normal Zn-O bond near the interface of a-Al<sub>2</sub>O<sub>3</sub> on a-In<sub>3</sub>GaZn<sub>2</sub>O<sub>8</sub>, 0.6 Å into the amorphous In3GaZn2O8 from interface 2, total charge 0, reaction: Zn-O + H2 → Zn-H + H-O by RPBE (remark: one path at one site in one model; may include a change elsewhere in the stack; the top is that of the reactants' approach, before the bond breaks; not checked against measurements) → relative energy of the transition state (zero: separated neutral site and H<sub>2</sub> gas molecule) 2.25 eV
normal Hf-O bond in the near-interface region of HfO<sub>2</sub> on GaAs(110), 1.8 Å into the amorphous HfO2 from interface 1, the upper (110) face of GaAs against HfO2, total charge 0, reaction: Hf-O + H2 → Hf-H + H-O by HISS (remark: one path at one site in one model; not checked against measurements) → relative energy of the transition state (zero: separated neutral site and H<sub>2</sub> gas molecule) 1.67 eV
O-vacancy defect close to the Al<sub>2</sub>O<sub>3</sub> (amorphous)/ZnO(11-20) heterointerface, 2.3 Å into the ZnO from interface 1, total charge 0, reaction: the O vacancy + H2 → 2 H on its cations by RPBE (remark: one path at one site in one model; more than one step, with one saddle converged; not checked against measurements) → relative energy of the transition state (zero: separated neutral site and H<sub>2</sub> gas molecule) 2.65 eV
an O vacancy near the interface of amorphous HfO2 on amorphous SiO2 (model 2), 5.4 Å into the amorphous HfO2 from interface 1, total charge 0, reaction: among the atoms of the O vacancy + H2, a step that breaks Hf-H, Hf-H, Hf-H and Hf-O and forms Hf-H, Hf-H, Hf-O, Hf-H and Hf-O by DFT-r2SCAN (remark: one path at one site in one model; a more direct path may be much lower; not checked against measurements) → relative energy of the transition state (zero: separated neutral site and H<sub>2</sub> gas molecule) -0.42 eV